compound	space group	method	V/N [Å^3/atom]
Ta2Ru	P4/mmm	r²SCAN	16
Cu2HgSiO4	Pmn21	HSE06	12